Simulation summary

barium rhodium phosphide (BaRh$_{2}$P$_{2}$) (space group I4/mmm)
functional: DFT (LDA)
remark: doubtful: it includes the strain energy of another functional's geometry
formation energy from the elements: -1.00 eV/atom

MgCu2GeSeTe3 (space group Cm)
functional: DFT (LDA)
remark: doubtful: it includes the strain energy of another functional's geometry
formation energy from the elements: -0.25 eV/atom

Mg-Pd-Sn compound MgPd$_{2}$Sn (space group Fm$\bar{3}$m)
functional: DFT (r2SCAN)
formation energy from the elements: -0.67 eV/atom

chromium boride (CrB$_{3}$) (space group R$\bar{3}$m)
functional: DFT (PBEsol)
formation energy from the elements: -0.30 eV/atom

Ag2GeTe2S (space group Cmc21)
functional: MACE-MPA-0 (machine-learned potential)
formation energy from the elements: -0.13 eV/atom

K2CdGeCl6 (space group R3)
functional: r2SCAN+SOC
formation energy from the elements: -1.57 eV/atom

iridium tantalum oxide (IrTaO$_{4}$) (space group I4$_{1}$md)
functional: DFT (LDA)
remark: doubtful: it includes the strain energy of another functional's geometry
formation energy from the elements: -2.22 eV/atom

In$_{2}$NP (space group Pmn2$_{1}$)
functional: r2SCAN+D4
formation energy from the elements: -0.12 eV/atom